wurtzite GaN (space group P63mc), Sc on Ga's site next to a vacancy of N, charge +2, spin 1/2, about Cs symmetry, nucleus: Ga with 4 N at 1.92 to 2.00 Å, 6.04 Å from the atom with the most spin, mean of 2 alike by hybrid DFT (HSE06) (remark: rough, as it's sensitive to the k-mesh; the isotropic part lacks core polarization) -> Fermi contact term for ⁶⁹Ga 13.2 MHz, ⁶⁹Ga anisotropic hyperfine parameter b (A∥ = a + 2b) 1.41 MHz